1. Pd1 Ta1 in P4/nmm, tetragonal: r2SCAN+SOC N(E) within ~0.4 eV of EF 0.564 states/eV per atom
2. S6 Sb3 Sc1 in P2_1/m, monoclinic, In at the Sc position (In_Sc), 1 out of 4: vdW-DF (remark: doubtful: it includes the strain energy of another functional's geometry) substitution energy E_sub 4.20 eV
3. Ti3Si in Pm-3n: r2SCAN meta-GGA a 4.985 Å
4. Hg1 Po1 in P3_121, trigonal, Al at the Hg position (Al_Hg), 1 out of 12: PET-MAD-S 1.6 (machine-learned potential) substitution energy E_sub -0.45 eV
5. Cu1 In4 Pd1 in I422, tetragonal, neutral Pd-site vacancy (V_Pd), 24 atoms per supercell, pure elements as reference: r2SCAN+SOC defect formation energy 1.58 eV
6. Ba2 Mn1 O6 W1 in I4/mmm, tetragonal, F at the O position (F_O), 1 out of 18: r2SCAN meta-GGA (remark: not the ground state) calculated maximum bandgap in the neighbourhood of the Fermi energy 0.802 eV, calculated energy gap between occupied and unoccupied states 0.000 eV
7. Al6 Y1 in P4/nbm, tetragonal: r2SCAN meta-GGA a 5.862 Å, lattice parameter c 7.861 Å
8. Au5 In8 Sb2 in Cm, monoclinic: rev-vdW-DF2 N(E) within ~0.4 eV of EF 0.350 states/eV per atom
9. Cu5 Pt1 in C2/m, monoclinic: r2SCAN meta-GGA a 8.548 Å, length of lattice vector b 2.694 Å, lattice parameter c 6.978 Å, theoretical density 11.59 g/cm³, nearest-neighbor distance averaged over all atoms 2.517 Å, β angle of the conventional unit cell 113.8 degrees
10. Br6 Cd1 Sb1 Tl1 in P312, trigonal: DFT (PBEsol) second-order elastic constant C13 12.41 GPa, second-order elastic constant C33 14.55 GPa, second-order elastic constant C44 6.94 GPa, Voigt-Reuss-Hill Poisson ratio ν_VRH 0.349, isotropic aggregate VP 2.179 km/s, transverse sound velocity vt of the polycrystalline aggregate 1.048 km/s
11. Fe1 Ni6 in R-3, rhombohedral: r2SCAN meta-GGA formation energy -0.05 eV/atom
12. Ni3Si in Pm-3m, Ir substituting for Si, 1 in 8: r2SCAN meta-GGA substitution energy E_sub 2.90 eV